Simulation summary

Co5MoTa2 [Pmmm] was studied in GGA-PBEsol, where its average DOS within approximately ±0.4 eV of the Fermi level equals 1.068 states/eV per atom.

Within SevenNet-l3i5 (machine-learned potential), AlAs6In6Sb [R3m] is found to have a second-order elastic constant C44 of 18.55 GPa, an isotropic Poisson ratio (VRH) of 0.314 and a Vickers hardness predicted by an empirical model of 3.113 GPa.

The V(Al)^0 defect in Al2As4Ba2Sr [P-1] (supercell of 36 atoms) was studied in GGA-PBEsol (remark: doubtful), where its total spin magnetic moment of the cell equals 0.500 Bohr magnetons and its largest local magnetic moment (spin contribution) equals 0.054 Bohr magnetons.

Within AM05, the Sn(P) defect (next to 1 La, 2 Sc and 3 Y) in LaP4ScY2 [P2/m] (1-in-16 replacement) is found to have an average DOS within approximately ±0.4 eV of the Fermi level of 0.254 states/eV per atom.

Within LC-ωPBE, the N(O) defect (site 4 of 4) in Dion–Jacobson BiCsNb2O7 (1-in-28 replacement) (remark: doubtful) is found to have a calculated largest eigenvalue gap in the neighborhood of the Fermi level of 7.346 eV.

Within GGA-PBEsol, HfSb2VZr5 [Amm2] is found to have a polycrystalline P-wave velocity of 4.752 km/s, a polycrystalline transverse sound velocity of 2.496 km/s and a Debye temperature Θ_D from the average sound velocity of 301.4 K.

BaCaInZn [F-43m] was studied in BEEF-vdW, where its average DOS within approximately ±0.2 eV of the Fermi level equals 0.784 states/eV per atom and its mean magnitude of the group velocity on the Fermi surface equals 4.113 10⁵ m/s.

Within HSE12, the (110) face of GaInLa2 [Fm-3m] (film thickness 8.1 Å) is found to have a calculated bandgap of 0.00 eV.

The (100) surface of Ca2CdBi2 [Cmc21] (7.1 Å film) was studied in HSE03+SOC, where its calculated bandgap equals 0.16 eV.

Within HSE06+D3(BJ), the Sn(Bi) defect in Bi2O4Sr [R-3m] (1-in-8 replacement) (remark: doubtful: it includes the strain energy of another functional's geometry) is found to have a substitutional energy of -0.30 eV.

Within r2SCAN+SOC, Zn substituting for In (next to 2 In and 10 Sr) in Sr7In3O2 [P2/m] (1 in 6) is found to have an average DOS within approximately ±0.4 eV of the Fermi level of 0.456 states/eV per atom.

The I(Se) defect (next to 1 Sn and 2 V) in S2Se2SnV [Cm] (1-in-12 replacement) was studied in rVV10, where its average DOS within approximately ±0.4 eV of the Fermi level equals 0.474 states/eV per atom, its spin polarization near the Fermi level equals 41.17 %, its total spin magnetic moment of the cell equals 4.69 Bohr magnetons and its largest local magnetic moment (spin contribution) equals 1.165 Bohr magnetons.

Neutral antisite vanadium on the magnesium sublattice (site 3 of 3) in FeMg6O8V [P4/mmm] (supercell of 32 atoms) was studied in r²SCAN, where its total spin magnetic moment of the cell equals 16.55 Bohr magnetons and its largest local magnetic moment (spin contribution) equals 3.463 Bohr magnetons.

The Cl(Se) defect in PdSeY2 [R-3m] (1-in-7 replacement) was studied in MACE-MPA-0 (machine-learned potential), where its substitutional energy equals 0.40 eV.

Within r2SCAN+D3(BJ), a two-dimensional structure of HfSe3TeTi [Pm] (number of layers: 1) is found to have a calculated bandgap of 0.00 eV.

The P(i)^0 defect in PTa [I4_1md] (supercell of 36 atoms) was studied in r²SCAN, where its calculated E_LUMO − E_HOMO equals 0.000 eV.

The (110) face of Hf5Te4 [I4/m] (film thickness 22.5 Å) was studied in N12 (remark: doubtful: it includes the strain energy of another functional's geometry), where its E_surf equals 0.56 J/m2.

The Al(Sn) defect (10-fold site) in Pt2Sn3 [P6_3/mmc] (Al doping level: 16.7%) was studied in GGA-PBEsol, where its average DOS within approximately ±0.4 eV of the Fermi level equals 0.301 states/eV per atom.

Within SevenNet-l3i5 (machine-learned potential), Al3CuY2 [P6_3/mmc] is found to have a G_Hill of 31.06 GPa, a VRH-averaged elastic modulus E of 81.73 GPa, a second-order elastic constant C11 of 112.0 GPa, a second-order elastic constant C12 of 53.66 GPa, a second-order elastic constant C13 of 50.67 GPa and a second-order elastic constant C33 of 131.9 GPa.

Within r²SCAN, Cu2Ti [P6/mmm] is found to have an a of 4.219 angstrom and a c-axis lattice parameter of 2.522 angstrom.

Within r²SCAN, the (001) face of AuBa2O4 [I4/mmm] (film thickness 19.3 Å) (remark: doubtful) is found to have a vacuum work function of 3.09 eV.

Within r2SCAN+SOC, the Ti(Nb) defect in Fe2Nb8PdSb4 [C2] (1-in-16 replacement) is found to have an average DOS within approximately ±0.4 eV of the Fermi level of 0.700 states/eV per atom.

Within GGA-PBEsol, Sn substituting for Al (site 2 of 4) in Mo3Al8 [C2/m] (1 in 24) is found to have a substitutional energy of 1.17 eV.

Within HSE12, the (110) surface of WMo9 [P4/mmm] (4.4 Å film) (remark: doubtful) is found to have an average DOS within approximately ±0.2 eV of the Fermi level of 0.655 states/eV per atom.